{"formula": "Cr₆N₂AsP", "sg": "I4̄2m, tetragonal", "xc": "PBEsol", "remark": "doubtful", "enthalpy of mixing ΔH_mix from the I4/mcm end members Cr₃NAs and Cr₃NP [meV atom⁻¹]": -3.563, "ν (Hill average)": 0.262, "longitudinal sound speed in the polycrystalline material [km/s]": 7.613, "isotropic aggregate VS [km/s]": 4.321, "Debye temperature (elastic) [K]": 651.7}